| crystal | space group | method | result |
|---|---|---|---|
| As1 Ga4 N1 P2 | #6 | DFT (PBE) | density 4.725 g/cm³; mean distance to the nearest neighbour 2.201 Å; lattice constant a 5.279 Å; lattice constant b 3.772 Å; lattice constant c 7.585 Å; β of the conventional cell 90.06 ° |
| As1 P1 | #36 | PBE+D3(BJ) | density 4.468 g/cm³; mean distance to the nearest neighbour 2.373 Å; lattice constant a 3.557 Å; lattice constant b 10.55 Å; lattice constant c 4.194 Å; mean distance from P to its 3 nearest neighbours 2.380 Å |
| As3 Ga2 In2 N1 | #42 | DFT (PBEsol) | density 5.818 g/cm³; mean distance to the nearest neighbour 2.228 Å; lattice constant a 7.860 Å; lattice constant b 7.955 Å; lattice constant c 11.10 Å; mean distance from As to its 4 nearest neighbours 2.542 Å |
| In3Ga9Te2SeS9 | P31m | PBE+D3(BJ) | density 4.507 g/cm³; mean distance to the nearest neighbour 2.446 Å; lattice constant a 6.510 Å; lattice constant c 16.01 Å; mean distance from Se to its 3 nearest neighbours 2.432 Å; mean distance from Te to its 3 nearest neighbours 2.615 Å |
| Eu2Cl3F | Pn-3m | DFT (PBEsol) | density 4.910 g/cm³; mean distance to the nearest neighbour 2.867 Å; lattice constant a 6.622 Å; mean distance from F to its 4 nearest neighbours 2.867 Å; mean distance from Cl to its 4 nearest neighbours 2.867 Å |
| Al-Zr-Ni-In compound AlZrNi₂In | #65 | DFT (PBEsol) | density 7.395 g/cm³; mean distance to the nearest neighbour 2.574 Å; lattice constant a 9.376 Å; lattice constant b 10.16 Å; lattice constant c 3.304 Å; mean distance from Al to its 6 nearest neighbours 2.535 Å |
| ordered In₁.₅Al₀.₅S₃ | #146 | r2SCAN meta-GGA | density 4.475 g/cm³; mean distance to the nearest neighbour 2.474 Å; lattice constant a 6.461 Å; lattice constant c 17.36 Å; mean distance from In to its 6 nearest neighbours 2.635 Å |
| Ba1 Nb1 O6 Sr1 Ti1 | #216 | DFT (PBEsol) | density 6.014 g/cm³; mean distance to the nearest neighbour 2.159 Å; lattice constant a 7.989 Å; mean distance from Sr to its 12 nearest neighbours 2.825 Å; mean distance from Ba to its 12 nearest neighbours 2.825 Å |
| Nb1 S2 Se2 W1 | #8 | PBE+D3(BJ) | density 7.163 g/cm³; mean distance to the nearest neighbour 2.459 Å; lattice constant a 25.23 Å; lattice constant b 3.295 Å; lattice constant c 5.705 Å; β of the conventional cell 102.9 ° |
| magnesium chromium selenide (MgCr₂Se₄) | #227 | DFT (PBEsol) | density 4.943 g/cm³; mean distance to the nearest neighbour 2.521 Å; lattice constant a 10.61 Å; mean distance from Mg to its 4 nearest neighbours 2.545 Å |
| ordered ScGa₀.₅Al₀.₅O₃ | #146 | DFT (PBE) | density 4.455 g/cm³; mean distance to the nearest neighbour 1.954 Å; lattice constant a 5.165 Å; lattice constant c 13.68 Å; mean distance from Ga to its 6 nearest neighbours 2.045 Å; mean distance from Sc to its 6 nearest neighbours 2.131 Å |
| iron copper palladium nitride (FeCu₂PdN) | #123 | DFT (PBE) | density 8.579 g/cm³; mean distance to the nearest neighbour 2.094 Å; mean distance from Cu to its 2 nearest neighbours 1.964 Å; mean distance from Fe to its 2 nearest neighbours 1.904 Å |